Calculated properties

Sc2Ta2GaAs(110) surface (F222), 11.4 Å film by DFT (PBE) => density of electronic states g(E) within roughly 0.2 eV on either side of the Fermi level 0.608 states/eV per atom
L10 NiFe (P4/mmm) by DFT (PBEsol) => density of electronic states g(E) within roughly 0.2 eV on either side of the Fermi level 0.621 states/eV per atom, average vF 4.495 10⁵ m/s, spin polarisation near the Fermi level -35.21 %, maximum local spin moment 2.564 Bohr magnetons [observed: Fe0.5Ni0.5 (alloy, Fm-3m): ordered moment 2.6 μB (for Fe, neutron diffraction and magnetometry)]
Ti (Fm-3m), (001) surface, 6.2 Å film by DFT (PBEsol) => density of electronic states g(E) within roughly 0.2 eV on either side of the Fermi level 2.255 states/eV per atom
AuCuSb2 (P-3m1) by DFT (PBE) => density of electronic states g(E) within roughly 0.2 eV on either side of the Fermi level 0.421 states/eV per atom, average vF 8.099 10⁵ m/s, Voigt–Reuss–Hill shear modulus 19.98 GPa, Young's modulus (Voigt–Reuss–Hill average) 55.32 GPa, C11 104.1 GPa, C12 75.35 GPa
ZrS (P63/mmc) by WC => density of electronic states g(E) within roughly 0.2 eV on either side of the Fermi level 0.414 states/eV per atom, average vF 3.720 10⁵ m/s
MoFePt2 (P4/mmm) by DFT (PBEsol) => density of electronic states g(E) within roughly 0.2 eV on either side of the Fermi level 0.635 states/eV per atom, average vF 4.471 10⁵ m/s, spin polarisation near the Fermi level -27.05 %, Voigt–Reuss–Hill shear modulus 139.2 GPa, Young's modulus (Voigt–Reuss–Hill average) 354.5 GPa, C11 524.0 GPa
L12 PtNi3 (Pm-3m), (111) surface, 6.3 Å film by DFT (PBE) (remark: doubtful) => density of electronic states g(E) within roughly 0.2 eV on either side of the Fermi level 1.819 states/eV per atom, spin polarisation near the Fermi level -75.35 %
Ni3CuSn2 (P-6m2) by DFT (PBE) => density of electronic states g(E) within roughly 0.2 eV on either side of the Fermi level 0.479 states/eV per atom
ordered NbAs0.5P0.5 (Imm2) by optB88-vdW (remark: doubtful) => density of electronic states g(E) within roughly 0.2 eV on either side of the Fermi level 0.177 states/eV per atom, average vF 3.052 10⁵ m/s
Na2Au(101) surface (I4/mcm), 6.5 Å film by DFT (PBEsol) => density of electronic states g(E) within roughly 0.2 eV on either side of the Fermi level 0.317 states/eV per atom
CoNiGeSi(001) surface (P2_1/m), 5.9 Å film by DFT (PBE) => density of electronic states g(E) within roughly 0.2 eV on either side of the Fermi level 0.681 states/eV per atom
TiGeSi(001) surface (C2/c), 10.9 Å film by DFT (PBEsol) => density of electronic states g(E) within roughly 0.2 eV on either side of the Fermi level 0.682 states/eV per atom
TaW6(001) surface (C2/m), 14.0 Å film by DFT (PBE) => density of electronic states g(E) within roughly 0.2 eV on either side of the Fermi level 0.585 states/eV per atom
TiPdSi2 (P21/m), (010) surface, 7.0 Å film by vdW-DF-cx => density of electronic states g(E) within roughly 0.2 eV on either side of the Fermi level 0.575 states/eV per atom
ordered PtGe0.5Si0.5(001) surface (P2_1/c), 3.7 Å film by r2SCAN+rVV10 => density of electronic states g(E) within roughly 0.2 eV on either side of the Fermi level 0.524 states/eV per atom
Na3Pb2(110) surface (C2/m), 5.1 Å film by DFT (PBE) (remark: doubtful) => density of electronic states g(E) within roughly 0.2 eV on either side of the Fermi level 0.437 states/eV per atom